First-principles data

crystal; symmetry; case; functional; remark; average electron effective mass [m0]; experimental value
orthorhombic In6P5As; C222; (001) plane strained biaxially by -1.2%; r²SCAN+D3(BJ); -; 0.07; -
monoclinic Zr2TiGeO8; Cm; external pressure of 10 GPa; PBEsol; -; 2.64; -
InS; -; sheet, -0.5% biaxial strain in its plane; LDA; -; 0.36; -
zinc-blende boron antimonide; -; -; r²SCAN+rVV10; -; 0.32; -
HfS2; -; sheet, +1.5% biaxial strain in its plane; MS2; -; 0.48; -
YLuScAlO6; R3; on the lattice of LuInScAlO6; mBJ; -; 2.61; -
AlSb; F-43m; +0.5% uniaxial strain along [111]; PBE+D3(BJ); doubtful: the k-points may have missed a band edge, or a crossing of bands; 0.34; unstrained AlSb (F-43m): electron mass = 0.3 m_e (mean value)
Zr2Br5Cl3; P1; +2.4% biaxial strain in the (010) plane; PBE+D3(BJ); doubtful; 3.06; -
orthorhombic La2YScO6; Amm2; external pressure of 10 GPa; LDA; doubtful; 0.99; -
orthorhombic Ge2Si; Imm2; external pressure of 2 GPa; PBE; doubtful; 0.19; -
rhombohedral ScZnGaO4; R3m; -; LDA; -; 0.35; -
monoclinic ordered Ga1.5In0.5O3; Cm; -; PBE; -; 0.18; -
Cd2MnTe3; Cm; +2% uniaxial strain along [010]; LDA; -; 0.13; -
monoclinic SnHfSi2O8; Pm; -; PBEsol; -; 0.47; -
rhombohedral Be3HgS2Se2; R3m; -; PBEsol; -; 0.18; -
Sr3Hf2SnO9; P-3m1; -; PBEsol; -; 0.38; -